DFT results

anisotropic Eliashberg theory in r2SCAN run on LiLaMg2 (Cmcm) finished: superconducting temperature by anisotropic Eliashberg theory in r2SCAN = 0.6 K
anisotropic Eliashberg theory in r2SCAN run on Zr2TaNb6Pb (P4/mmm) finished: superconducting temperature by anisotropic Eliashberg theory in r2SCAN = 12.9 K
anisotropic Eliashberg theory in r2SCAN run on Cu2Te2Se (P-1) finished: superconducting temperature by anisotropic Eliashberg theory in r2SCAN = 0.6 K
anisotropic Eliashberg theory in r2SCAN run on NdRhGe3 (I4mm) finished: superconducting temperature by anisotropic Eliashberg theory in r2SCAN = 0.4 K